Computed values

non-crystalline Ga-Zn oxide of metal composition Ga:Zn = 5:1, O atom (bonded to 3 Ga; 1.69 Å from the defect) at an O vacancy (charge +2; the missing O was bonded to 2 Ga and 1 Zn; nearest metals Ga at 1.6 Å, Ga at 2.4 Å, Zn at 2.8 Å, Ga at 3.4 Å and Ga at 3.6 Å) / r²SCAN (remark: such values missed their lab check; a learned potential made the glass) / quadrupole coupling C_Q of ¹⁷O 6.69 MHz / field-gradient asymmetry η 0.60
the gas-phase abstraction Rh(EtCp)(chd) + F → Rh(cyclo[CH2CHCHCHCHCH])(EtCp) + HF, chd: 1,3-cyclohexadiene / ωB97X-D3(BJ) / reaction entropy at 298 K and 1 bar 27.0 J/(mol K) / zero-point contribution to the reaction enthalpy -10.9 kJ/mol
Pt(111) surface with a 1/4 ML (2×2) oxygen overlayer in fcc hollow sites, surface O atom (bonded to Pt, and to Ru of the adsorbate; 0.9 Å above the adsorbate-free surface's top heavy atom) beside the adsorbed product of the step RuCp2 → Ru(C5H5)* + C5H5*, adsorption density 0.94 nm⁻² / r²SCAN ΔSCF on r²SCAN+rVV10 geometries (remark: its lab check passed, but had no case like this; the program warned about the relaxation's electronic state; the product may have lower forms) / core-level O 1s binding energy (from the Fermi level, calibrated to one measured line) 529.53 eV
OH-terminated α-cristobalite SiO2(101) bearing 4.9 single Si–OH groups per square nanometer, O atom (in C5H5O3Ru; bonded to O and C; one of 2 alike) of the adsorbed product of the step O-Ru(C5H5)* + O3 → O-Ru(C5H5O3)* (earlier: RuCp2 binds at O-H and loses Cp as CpH), adsorption density 0.61 nm⁻² / r²SCAN ΔSCF on r²SCAN+rVV10 geometries (remark: its lab check passed, but had no case like this; the product may have lower forms) / core-level O 1s binding energy (from the vacuum level of the adsorbate-free surface, calibrated to one measured line) 539.11 eV / core-level O 1s binding-energy shift (relative to the substrate's own line) 1.14 eV / initial-state part of the O 1s shift (relative to the substrate's own line) 1.70 eV / final-state (screening) part of the O 1s shift (relative to the substrate's own line) -0.56 eV